crystal; system; theory; remark; principal ²⁵Mg hyperfine value (smallest in size) [MHz]; principal ²⁵Mg hyperfine value (middle in size) [MHz]; principal ²⁵Mg hyperfine value (largest in size) [MHz]
rock-salt magnesia; (N_O + N_O) complex, charge +1, spin 1/2, about D2h symmetry, nucleus: Mg with 4 O at 1.95 to 2.20 Å and 2 N at 1.97 Å, 1.97 Å from the atom with the most spin, mean of 2 alike; hybrid DFT (HSE06); "this charge is never the stable one; the isotropic part lacks core polarization"; 1.56; 2.38; 2.41
bixbyite indium(III) oxide; (Mg_In + Zr_In) complex, charge +1, spin 1/2, on the In site with 6 O at a mean 2.18 Å and the In site with 6 O at a mean 2.19 Å, about C1 symmetry, nucleus: Mg with 6 O at 2.12 to 2.20 Å, part of the defect, 2.19 Å from the atom with the most spin; hybrid DFT (HSE06); the isotropic part lacks core polarization; 1.56; 2.23; 2.23